Simulation summary

When neutral Mo on the Te site (Mo_Te) in Mo1 Se1 Te1 (space group P-6m2) (24-atom cell, from the pure elements) is calculated with r²SCAN+rVV10 (remark: doubtful: it includes the strain energy of another functional's geometry), the defect formation enthalpy ΔHf is 4.15 eV.

We ran r²SCAN+D3(BJ) on neutral Ta on the Mo site (Ta_Mo) (site 1 of 2) in Mo2 S8 Ta1 W1 (space group P3m1) (36-atom cell, from the pure elements) and found that its defect formation enthalpy ΔHf is -0.61 eV.

We ran GLLB-SC on ordered Hf0.5Zr0.5O2 (space group C2/m) (remark: doubtful) and found that its mh* (harmonic average over directions) is 2.434 m0.

We ran DFT-PBEsol on Bi2 Li1 Na1 O6 (space group R32) and found that its electron band mass is 0.58 m0.

When alpha-PbO2-type SnO2(100) (space group Pbcn) (4.8 Å film) is calculated with MACE-MPA-0+D3(BJ) (machine-learned potential), the surface energy γ is 1.78 J m⁻².

We ran DFT-PBE on Cd1 O8 W2 Zn1 (space group P2) and found that its E_form is -1.89 eV/atom.

We ran DFT-PBEsol on a Sn dopant on a P site (Sn_P) in B1 P1 (space group Imm2) (under -1.2% of biaxial strain in the (110) plane, 1 in 16) and found that its cell length a is 3.159 Å, its lattice parameter b is 3.249 Å, its cell length c is 4.467 Å, its average distance from the impurity site to the 4 nearest atoms is 2.166 Å and its change in average atomic volume is 1.282 %.

When neutral As on the In site (As_In) (site 3 of 3) in ordered In0.75Al0.25As (space group R3m) (32-atom cell, from the pure elements) is calculated with DFT-PBE (remark: doubtful: it includes the strain energy of another functional's geometry), the defect formation enthalpy ΔHf is 1.46 eV.